DFT results

gaseous Si(SiMe3)Cl2 (name: dichloro(trimethylsilyl)silicon) was studied in binary-encounter-Bethe (BEB) theory on Hartree-Fock orbitals with an ωB97M-V threshold (remark: not checked against measurements), where its electron-impact ionization rate coefficient (Maxwellian electrons, kT = 2 eV) equals 6.6e-16 m³/s, its electron-impact ionization rate coefficient (Maxwellian electrons, kT = 3 eV) equals 4.6e-15 m³/s, its electron-impact ionization rate coefficient (Maxwellian electrons, kT = 5 eV) equals 2.9e-14 m³/s and its electron-impact ionization rate coefficient (Maxwellian electrons, kT = 10 eV) equals 1.5e-13 m³/s.
Within binary-encounter-Bethe (BEB) theory on Hartree-Fock orbitals with an ωB97M-V threshold, gaseous IrCp(CO)(NH3) (name: ammine(carbonyl)(cyclopentadienyl)iridium) (remark: not checked against measurements; Hartree-Fock's electronic state may differ from DFT's) is found to have an electron-impact ionization rate coefficient (Maxwellian electrons, kT = 2 eV) of 2e-15 m³/s, an electron-impact ionization rate coefficient (Maxwellian electrons, kT = 3 eV) of 9.6e-15 m³/s, an electron-impact ionization rate coefficient (Maxwellian electrons, kT = 5 eV) of 4.3e-14 m³/s and an electron-impact ionization rate coefficient (Maxwellian electrons, kT = 10 eV) of 1.8e-13 m³/s.